hexagonal palladium zinc phosphide Pd₆Zn₂P (P6̄2m) | r2SCAN | ⟨q_Bader⟩(Pd): -0.17 e | ⟨q_Bader⟩(Zn): 0.47 e | ⟨q_Bader⟩(P): 0.10 e
tetragonal Cu-Zn-Ga compound Cu₅ZnGa₂ (P4/mmm) | r2SCAN | ⟨q_Bader⟩(Cu): -0.12 e | ⟨q_Bader⟩(Zn): 0.23 e | ⟨q_Bader⟩(Ga): 0.18 e
K2Li2ZrS4 (C2/m) | r2SCAN | ⟨q_Bader⟩(K): 0.82 e | ⟨q_Bader⟩(Li): 0.87 e | ⟨q_Bader⟩(Zr): 2.23 e | ⟨q_Bader⟩(S): -1.40 e
tetragonal Ca-Mg-Sn compound Ca₂MgSn (P4/mmm) | r2SCAN | ⟨q_Bader⟩(Ca): 1.26 e | ⟨q_Bader⟩(Mg): -0.27 e | ⟨q_Bader⟩(Sn): -2.25 e
C26H38N6Ni (C2/m) | r2SCAN+rVV10 | ⟨q_Bader⟩(N): -1.37 e | ⟨q_Bader⟩(H): 0.04 e | ⟨q_Bader⟩(Ni): 0.69 e | ⟨q_Bader⟩(C): 0.22 e
monoclinic Ag₂SiS₃ (C2/c) | r2SCAN | ⟨q_Bader⟩(Ag): 0.45 e | ⟨q_Bader⟩(Si): 2.58 e | ⟨q_Bader⟩(S): -1.16 e
orthorhombic La-Pd-Sn compound La₆Pd₂Sn (Immm) | r2SCAN | ⟨q_Bader⟩(La): 0.88 e | ⟨q_Bader⟩(Pd): -1.67 e | ⟨q_Bader⟩(Sn): -1.96 e
trigonal strontium manganese chromium oxide SrMnCr₂O₈ (P3̄m1) | r2SCAN+U | ⟨q_Bader⟩(Sr): 1.71 e | ⟨q_Bader⟩(Mn): 1.71 e | ⟨q_Bader⟩(Cr): 2.20 e | ⟨q_Bader⟩(O): -0.98 e
orthorhombic lanthanum oxide LaO (Fddd) | r2SCAN+rVV10 | ⟨q_Bader⟩(La): 1.42 e | ⟨q_Bader⟩(O): -1.42 e
triclinic C₇H₆FNS (P1̄) | r2SCAN+rVV10 | ⟨q_Bader⟩(C): 0.11 e | ⟨q_Bader⟩(H): 0.21 e | ⟨q_Bader⟩(N): -1.29 e | ⟨q_Bader⟩(S): -0.06 e | ⟨q_Bader⟩(F): -0.69 e
tetragonal Hf-Zr-Al compound HfZr₁₂Al₃ (P4/mmm) | r2SCAN | ⟨q_Bader⟩(Hf): -0.38 e | ⟨q_Bader⟩(Zr): 0.35 e | ⟨q_Bader⟩(Al): -1.27 e
orthorhombic scandium indium silicide Sc₆InSi₂ (Immm) | r2SCAN | ⟨q_Bader⟩(Sc): 1.12 e | ⟨q_Bader⟩(In): -2.37 e | ⟨q_Bader⟩(Si): -2.16 e
ScMg14Zr (P4/mmm) | r2SCAN | ⟨q_Bader⟩(Sc): 0.79 e | ⟨q_Bader⟩(Mg): 0.21 e | ⟨q_Bader⟩(Zr): -3.70 e
monoclinic C₁₆H₁₀CrO₆S (P2₁/m) | r2SCAN+rVV10 | ⟨q_Bader⟩(Cr): 1.28 e | ⟨q_Bader⟩(H): 0.06 e | ⟨q_Bader⟩(C): 0.32 e | ⟨q_Bader⟩(O): -1.20 e | ⟨q_Bader⟩(S): 0.27 e
Co2VTe3 (P21/m) | r2SCAN+rVV10 | ⟨q_Bader⟩(Co): 0.04 e | ⟨q_Bader⟩(V): 1.14 e | ⟨q_Bader⟩(Te): -0.41 e
tetragonal Hf-Mo-Al compound Hf₆MoAl (I4/mmm) | r2SCAN | ⟨q_Bader⟩(Hf): 0.40 e | ⟨q_Bader⟩(Mo): -1.43 e | ⟨q_Bader⟩(Al): -0.83 e
Nb3Fe8In (P3m1) | r2SCAN | ⟨q_Bader⟩(Nb): 0.88 e | ⟨q_Bader⟩(Fe): -0.34 e | ⟨q_Bader⟩(In): 0.09 e
orthorhombic Sc-Zr-Ga compound Sc₅ZrGa₆ (Cmmm) | r2SCAN | ⟨q_Bader⟩(Sc): 1.36 e | ⟨q_Bader⟩(Zr): 0.99 e | ⟨q_Bader⟩(Ga): -1.30 e
monoclinic lithium manganese iodide Li₂MnI₅ (Cm) | r2SCAN+U+rVV10 | ⟨q_Bader⟩(Li): 0.90 e | ⟨q_Bader⟩(Mn): 1.18 e | ⟨q_Bader⟩(I): -0.60 e
orthorhombic C₆H₄Cu₂N₂S₂ (Ama2) | r2SCAN+rVV10 | ⟨q_Bader⟩(Cu): 0.60 e | ⟨q_Bader⟩(C): 0.24 e | ⟨q_Bader⟩(N): -1.37 e | ⟨q_Bader⟩(H): 0.09 e | ⟨q_Bader⟩(S): -0.12 e
tetragonal Ti-Cu-In compound Ti₂CuIn (I4/mmm) | r2SCAN | ⟨q_Bader⟩(Ti): 0.70 e | ⟨q_Bader⟩(Cu): -0.64 e | ⟨q_Bader⟩(In): -0.76 e
tetragonal Pd-Cu-Zn compound PdCu₄Zn₄ (I4/mmm) | r2SCAN | ⟨q_Bader⟩(Pd): -0.61 e | ⟨q_Bader⟩(Cu): -0.08 e | ⟨q_Bader⟩(Zn): 0.24 e
orthorhombic potassium platinum germanide KPtGe₂ (Cmcm) | r2SCAN | ⟨q_Bader⟩(K): 0.77 e | ⟨q_Bader⟩(Pt): -1.06 e | ⟨q_Bader⟩(Ge): 0.15 e
ZrWMoO8 (P3m1) | r2SCAN+rVV10 | ⟨q_Bader⟩(Zr): 2.80 e | ⟨q_Bader⟩(W): 2.99 e | ⟨q_Bader⟩(Mo): 2.77 e | ⟨q_Bader⟩(O): -1.07 e